{"compound": "a single Rh adatom at a B step (with a triangular microfacet) of Cu(111)", "method": "transition-state theory on RPBE with r2SCAN+rVV10's prefactor", "remark": "the same calculation in r2SCAN+rVV10 missed its lab check on barriers; the adatom is metastable, as it's lower once it enters or rearranges the surface; the prefactor is assumed, and may be tenfold off; only a scale, as the barrier is under 3 kT", "rate per path of descending the step by exchange (25 °C) [s⁻¹]": 1.2e+12, "rate per path of descending the step by exchange (100 °C) [s⁻¹]": 1.3e+12, "rate per path of descending the step by exchange (250 °C) [s⁻¹]": 1.5e+12, "rate per path of descending the step by exchange (400 °C) [s⁻¹]": 1.6e+12}
{"compound": "single W adatom at a type-A step edge (square microfacet) of Pt(111)", "method": "transition-state theory on RPBE with PBEsol's prefactor", "remark": "the same calculation in r2SCAN+rVV10 missed its lab check on barriers; the adatom is metastable, as it's lower once it enters or rearranges the surface; the prefactor is assumed, and may be tenfold off; only a scale, as the barrier is under 3 kT", "rate per path of descending the step by exchange (25 °C) [s⁻¹]": 5.5e+11, "rate per path of descending the step by exchange (100 °C) [s⁻¹]": 8.2e+11, "rate per path of descending the step by exchange (250 °C) [s⁻¹]": 1.3e+12, "rate per path of descending the step by exchange (400 °C) [s⁻¹]": 1.7e+12}
{"compound": "single Ru adatom at a B step (with a triangular microfacet) of Ru(0001), with Cu in every third edge site", "method": "transition-state theory on r2SCAN+rVV10 with PBEsol's prefactor", "remark": "this method missed its lab check on barriers; the program warned about an electronic state; functionals disagree on its spin; the slab's magnetism may be an artefact; the added element's arrangement is assumed; the prefactor is assumed, and may be tenfold off", "rate per path of descending the step by exchange (25 °C) [s⁻¹]": 2.6e+08, "rate per path of descending the step by exchange (100 °C) [s⁻¹]": 1.8e+09, "rate per path of descending the step by exchange (250 °C) [s⁻¹]": 1.5e+10, "rate per path of descending the step by exchange (400 °C) [s⁻¹]": 5.1e+10}
{"compound": "single Ir adatom at an A-type step on Ir(111) with In in every other edge site", "method": "transition-state theory on PBEsol with r2SCAN+rVV10's prefactor", "remark": "the same calculation in r2SCAN+rVV10 missed its lab check on barriers; the adatom is metastable, as it's lower once it enters or rearranges the surface; the added element's arrangement is assumed; the prefactor is assumed, and may be tenfold off; only a scale, as the barrier is under 3 kT", "rate per path of descending the step by exchange (400 °C) [s⁻¹]": 1.6e+11}